Q: What does r²SCAN give for an O atom (bonded to 2 In and 2 Zn; 3.12 Å from the defect) at interstitial H (charge -1; as H on metal; nearest metals In at 1.8 Å, Zn at 2.0 Å, Ga at 2.9 Å, Ga at 3.0 Å and Ga at 3.2 Å) in InGaZnO₄ with an amorphous structure (remark: not checked against measurements; a learned potential made the glass; usually not the lowest form at this charge; includes a lasting rearrangement of the glass; without the cell's charged background, about 0.2 eV higher per unit of positive charge; with the core hole its sign may differ)?
A: The O 1s binding energy shift in the initial-state approximation, relative to the O mean in the pristine film is -0.53 eV and the O 1s BE shift (initial state only, same atom, defective minus pristine) is -0.01 eV.